Calculated properties

amorphous InGaZnO4, O atom (bonded to 1 In, 1 Ga and 2 Zn; to 1 In, 1 Ga and 1 Zn without the defect; 3.35 Å from the defect) at interstitial H (charge -1; as a hydroxyl; nearest metals Zn at 2.4 Å, In at 2.6 Å, In at 2.6 Å, Zn at 2.8 Å and In at 3.2 Å)
functional: LAK on r2SCAN geometries
remark: such values missed their lab check; a learned potential made the glass; it may ionize in a larger cell; metals trap two of the electrons, and in HSE06 such forms are almost never as stable as charge +1; includes a lasting rearrangement of the glass
¹⁷O quadrupolar coupling constant C_Q: 2.01 MHz